First-principles data

Al4Ga4SeSTe10 [P1] by DFT-HSE06 (remark: doubtful: it includes the strain energy of another functional's geometry) -> E_mix (ref. Al₂Ga₂STe₅ and Al₂Ga₂SeTe₅, both Cm) -0.383 meV/atom